Simulation summary

Crystal & Space group & Case & Method & Remark & Surface energy per unit area [J m⁻²] & measured \\
\hline
ordered Mg$_{0.5}$Zn$_{0.5}$Se(11-20) surface & R3m, rhombohedral & 8.2 Å slab & PBE+D2 & doubtful: it includes the strain energy of another functional's geometry & 0.47 & - \\
CGeSi$_{6}$(010) surface & Cm, monoclinic & 7.4 Å slab & DFT (PBEsol) & doubtful: it includes the strain energy of another functional's geometry & 1.39 & - \\
ordered InP$_{0.5}$Sb$_{0.5}$(11-20) surface & P3m1, trigonal & 8.7 Å slab & RPBE & doubtful: it includes the strain energy of another functional's geometry & 0.22 & - \\
monoclinic NaOH & P21/m & (010) surface, 6.7 Å film & r2SCAN+D4 & doubtful: it includes the strain energy of another functional's geometry & 0.56 & - \\
CoMoTi(010) surface & Ima2, orthorhombic & 11.7 Å slab & EAM (force field) & - & 2.08 & - \\
Al$_{7}$Cu(010) surface & Cmmm, orthorhombic & 5.8 Å slab & DFT (PBE) & - & 0.93 & - \\
ordered In$_{0.5}$Al$_{0.5}$N(010) surface & Pmn2$_{1}$, orthorhombic & 17.7 Å slab & DFT-LDA & doubtful: it includes the strain energy of another functional's geometry & 3.74 & - \\
SnAl2 & P6222 & (11-20) surface, 11.2 Å film & DFT (PBEsol) & - & 0.59 & - \\
face-centered cubic Au(001) surface & - & 8.3 Å slab & DFT (PBEsol) & - & 1.19 & Au (Fm-3m): mean surface energy = 1.35 J/m² \\
Al$_{2}$Cu$_{3}$(001) surface & C2/m, monoclinic & 4.2 Å slab & MACE-MPA-0 (machine-learned potential) & - & 1.36 & - \\
MgO(110) surface & Fm-3m, cubic & 18.0 Å slab & PBEsol+D3(BJ) & doubtful: it includes the strain energy of another functional's geometry & 2.83 & MgO (Fm-3m): surface energy = 1.2 J/m² (single crystal, solid-vapour) \\
ordered Zr$_{0.5}$Ti$_{0.5}$Si(010) surface & Pmn2$_{1}$, orthorhombic & 20.1 Å slab & DFT-LDA & doubtful: it includes the strain energy of another functional's geometry & 2.79 & - \\